Sc-Cu-Ga compound Sc3Cu2Ga9 (Immm, #71) | DFT-PBEsol | density of states N(E) averaged over approximately E_F ± 0.4 eV 0.339 states/eV per atom | shear modulus (VRH average) 49.01 GPa | VRH Young's modulus 125.2 GPa | Voigt-Reuss-Hill Poisson ratio ν_VRH 0.278
SrCoRuGe2 (strontium cobalt ruthenium germanide) (I-4m2, #119), Pt-on-Co substitution (Pt(Co)), 1 out of 5 | GAM | density of states N(E) averaged over approximately E_F ± 0.4 eV 0.519 states/eV per atom
La-Y-Ru-Zn compound LaYRu2Zn (Imm2, #44) | DFT (r2SCAN) | density of states N(E) averaged over approximately E_F ± 0.4 eV 0.727 states/eV per atom
Ba2IrO6 (barium iridium oxide) (Fm-3m, #225), neutral Ba monovacancy (V(Ba)), simulation box of 72 atoms | HSE03 | density of states N(E) averaged over approximately E_F ± 0.4 eV 0.526 states/eV per atom
modified-fluorite RuO2, Br-on-O substitution (Br(O)), 1 out of 16 | r²SCAN+rVV10 | density of states N(E) averaged over approximately E_F ± 0.4 eV 0.503 states/eV per atom
W (Im-3m) | hybrid DFT (HSE06) (remark: doubtful) | density of states N(E) averaged over approximately E_F ± 0.4 eV 0.411 states/eV per atom
Cu3AsS4 (P-43m, #215), Nb-on-Cu substitution (Nb(Cu)), 1 out of 12 | hybrid DFT (HSE06) | density of states N(E) averaged over approximately E_F ± 0.4 eV 0.190 states/eV per atom
Hf-Pt-In compound HfPt4In (P21/m, #11), neutral antisite In on the Hf sublattice (In(Hf)), simulation box of 24 atoms | DFT (r2SCAN) | density of states N(E) averaged over approximately E_F ± 0.4 eV 0.416 states/eV per atom
Co2AlSi2 (P-3m1), Au substituting for Al, 1 in 6 | BLYP | density of states N(E) averaged over approximately E_F ± 0.4 eV 0.395 states/eV per atom
Mo-Rh compound Mo3Rh5 (Amm2, #38), neutral Rh monovacancy (V(Rh)) (site 3 of 3), simulation box of 32 atoms | HISS | density of states N(E) averaged over approximately E_F ± 0.4 eV 0.546 states/eV per atom
Ti2TaNbC3 (titanium tantalum niobium carbide) (R3m, #160), neutral interstitial Nb (Nb(i)), simulation box of 28 atoms | DFT-PBEsol (remark: doubtful: the cell, or its vacuum, may be too small for this result) | density of states N(E) averaged over approximately E_F ± 0.4 eV 0.406 states/eV per atom
ordered Ge0.5Si4.5C (Pmm2, #25), neutral Si monovacancy (V(Si)) (site 9 of 9), simulation box of 48 atoms | GFN1-xTB (tight binding) | density of states N(E) averaged over approximately E_F ± 0.4 eV 0.160 states/eV per atom
Ag-Sn compound Ag6Sn5 (C2/c, #15), neutral interstitial Ag (Ag(i)), simulation box of 44 atoms | DFT (r2SCAN) | density of states N(E) averaged over approximately E_F ± 0.4 eV 0.347 states/eV per atom
InGa2N2As (Imm2, #44), neutral Ga monovacancy (V(Ga)) (next to 4 N), simulation box of 30 atoms | HISS | density of states N(E) averaged over approximately E_F ± 0.4 eV 0.093 states/eV per atom
Sr-La-Cu compound Sr2LaCu9 (C2/m, #12) | WC | density of states N(E) averaged over approximately E_F ± 0.4 eV 0.529 states/eV per atom
Ca2IrB (calcium iridium boride) (R3m, #160), neutral B monovacancy (V(B)), simulation box of 28 atoms | DFT-PBEsol | density of states N(E) averaged over approximately E_F ± 0.4 eV 0.574 states/eV per atom
La-Au-In compound La3Au8In3 (P-1, #2) | DFT (r2SCAN) | density of states N(E) averaged over approximately E_F ± 0.4 eV 0.485 states/eV per atom
Hf-Ti-Al compound Hf2Ti2Al3 (Cmmm, #65) | vdW-DF-cx | density of states N(E) averaged over approximately E_F ± 0.4 eV 0.611 states/eV per atom
Mo-Pt-Ni-Cu compound Mo9PtNiCu (P4mm, #99) | r²SCAN+SOC | density of states N(E) averaged over approximately E_F ± 0.4 eV 0.738 states/eV per atom
TiNi12Sb3 (titanium nickel antimonide) (P4/mmm, #123), Au-on-Ni substitution (Au(Ni)) (site 2 of 5), dopant: Au, 8.33% | DFT (r2SCAN) | density of states N(E) averaged over approximately E_F ± 0.4 eV 0.734 states/eV per atom
Rh3Bi2S2 (rhodium bismuth sulfide) (I213, #199) | hybrid DFT (HSE06) | density of states N(E) averaged over approximately E_F ± 0.4 eV 0.387 states/eV per atom
Ti-Pt-Al compound TiPtAl (P63/mmc, #194) | DFT-PBEsol | density of states N(E) averaged over approximately E_F ± 0.4 eV 0.717 states/eV per atom
TaB2 (tantalum boride) (P-3m1, #164) | mBEEF | density of states N(E) averaged over approximately E_F ± 0.4 eV 0.324 states/eV per atom
Te (Pm-3m), I substituting for Te, 1 in 64 | rMS-RPBEl | density of states N(E) averaged over approximately E_F ± 0.4 eV 0.588 states/eV per atom
CaRuPtSi2 (calcium ruthenium platinum silicide) (I-4m2, #119), neutral interstitial Ca (Ca(i)), simulation box of 25 atoms | hybrid DFT (HSE06) | density of states N(E) averaged over approximately E_F ± 0.4 eV 0.236 states/eV per atom
Nb5Ga2Sb (niobium gallium antimonide) (I4/mcm, #140), neutral Sb monovacancy (V(Sb)), simulation box of 32 atoms | r²SCAN+SOC | density of states N(E) averaged over approximately E_F ± 0.4 eV 0.545 states/eV per atom
epsilon-Ni3N, S-on-N substitution (S(N)), dopant: S, 16.7% | DFT (r2SCAN) | density of states N(E) averaged over approximately E_F ± 0.4 eV 0.609 states/eV per atom
Sr-Ca-Ir compound SrCa2Ir (Cmcm, #63) | DFT-PBEsol | density of states N(E) averaged over approximately E_F ± 0.4 eV 0.513 states/eV per atom
Hf2Nb3MoN6 (Amm2) | r²SCAN+SOC | density of states N(E) averaged over approximately E_F ± 0.4 eV 0.326 states/eV per atom
Cs-Rb-K-Bi compound CsRb3K2Bi2 (P3m1, #156) | DFT-PBEsol | density of states N(E) averaged over approximately E_F ± 0.4 eV 0.805 states/eV per atom
Ca-Cu-Sn compound CaCuSn (Pnma, #62), In-on-Sn substitution (In(Sn)), 1 out of 8 | r²SCAN+SOC | density of states N(E) averaged over approximately E_F ± 0.4 eV 0.404 states/eV per atom
Ag-In-Sn compound Ag12InSn3 (P4/mmm, #123), neutral interstitial Sn (Sn(i)), simulation box of 32 atoms | DFT (r2SCAN) | density of states N(E) averaged over approximately E_F ± 0.4 eV 0.306 states/eV per atom